Calculated properties

| formula | symmetry | theory | formation energy [eV/atom] |
|---|---|---|---|
| KZn2Br5 | P21/m | r2SCAN+rVV10 | -1.2 |